Calculated properties

Calculations on TaVIr2 in P4/mmm, no. 123 (4:4 superlattice) with DFT (PBEsol) yield a calculated band-gap energy of 0.00 eV.
Calculations on Hf6CN in P312, no. 149 with DFT (PBEsol) yield a calculated band-gap energy of 0.00 eV.
Calculations on Ba4ZnCd in P4/nmm, no. 129 (2:2 superlattice) with HSE06 hybrid DFT yield a calculated band-gap energy of 0.00 eV.
With N12-SX, we obtain for NaCl-type cadmium sulfide a calculated band-gap energy of 1.10 eV. In experiments on CdS (P63mc), the band gap is 2.42 eV (bulk).
Calculations on Ir2SnGe in Pmma (1 + 1 superlattice) with r2SCAN meta-GGA yield a calculated band-gap energy of 0.00 eV.
With HSE12, we obtain for In2AsP in P4/nmm, no. 129 (2:2 superlattice) a calculated band-gap energy of 0.00 eV.
Calculations on Al2Te3 in I41md with LDA (VWN) yield a calculated band-gap energy of 1.63 eV. When Al2Te3 (phase not stated) is measured, the band gap is 2.5 eV.
Calculations on Mg2ZrTiO6 in R3, no. 146 (1:1 superlattice) with r2SCAN50 yield a calculated band-gap energy of 8.92 eV.
Calculations on Sc2Hf4AsP in Amm2, no. 38 (1:1 superlattice) with HSE06 hybrid DFT yield a calculated band-gap energy of 0.00 eV.
With HSE06 hybrid DFT, we obtain for inverse perovskite Ti3InN a calculated band-gap energy of 0.00 eV.
Calculations on ScIr2Ge in I4/mmm, no. 139 with DFT-LDA yield a calculated band-gap energy of 0.00 eV.
With DFT-LDA, we obtain for TaNbRu2Co2Al2 in P-4m2, no. 115 (1:1 superlattice) a calculated band-gap energy of 0.00 eV.
With HSE06 hybrid DFT, we obtain for Mg2SiAl2 in P2/m, no. 10 a calculated band-gap energy of 0.00 eV.
With HISS, we obtain for MoRuSi in Pnma, no. 62 a calculated band-gap energy of 0.00 eV.
Calculations on ZrTiPt2Si4 in Amm2 (1 + 1 superlattice) with r2SCAN meta-GGA yield a calculated band-gap energy of 0.00 eV.
With v2-sregTM, we obtain for Sc2InS in P63/mmc, no. 194 a calculated band-gap energy of 0.00 eV.
With DFT (PBEsol), we obtain for HfRu2Cu in P4/mmm, no. 123 a calculated band-gap energy of 0.00 eV.
With DFT-LDA, we obtain for a nanosheet of SnHgSe2 (bilayer, 0° twist, Se atop Se) (remark: doubtful: the gap is so narrow that the bands may be crossed or inverted) a calculated band-gap energy of 0.04 eV.
With DFT (PBEsol), we obtain for Hf2Ti3Rh in R-3m, no. 166 a calculated band-gap energy of 0.00 eV.
With HSE06 hybrid DFT, we obtain for Ni2In3 in P-3m1, no. 164 a calculated band-gap energy of 0.00 eV.
With MS-PBEl, we obtain for Hf2Ti2PdCu in Cmmm, no. 65 (1:1 superlattice) a calculated band-gap energy of 0.00 eV.
With N12, we obtain for Ta3Te in Pm-3n a calculated band-gap energy of 0.00 eV.
Calculations on YAgGe in P63/mmc with HSE06 hybrid DFT yield a calculated band-gap energy of 0.00 eV.
With r2SCAN+D3(BJ)+SOC, we obtain for ZrVTe4 in P-3m1 (1 + 1 superlattice) a calculated band-gap energy of 0.00 eV.